Crystal & Space group & Functional & net magnetic moment μ [Bohr magnetons per atom] \\
\hline
CuSCN & P63mc & r2SCAN+rVV10 & 0.00 \\